Q: What does r2SCAN give for Ru2HfIn [P4/mmm, no. 123]?
A: The interband ε2 (3 eV) is 17 and the interband ε2 (5 eV) is 14.

Q: What does r2SCAN give for La2AuZn4Ge3 [P-4m2, no. 115]?
A: The interband ε2 (3 eV) is 19 and the interband ε2 (5 eV) is 7.7.

Task: estimate the r2SCAN result for Sc4GeTeSe2 [P2/m, no. 10].
Answer: interband ε2 (0.5 eV) 7.4, interband ε2 (0.75 eV) 6.1, interband ε2 (1 eV) 11, interband ε2 (1.25 eV) 9.9, interband ε2 (1.5 eV) 9.2 and interband ε2 (2 eV) 11

Q: What does r2SCAN give for Hf2Fe3Co [R-3m, no. 166]?
A: The interband ε2 (3 eV) is 17 and the interband ε2 (5 eV) is 8.1.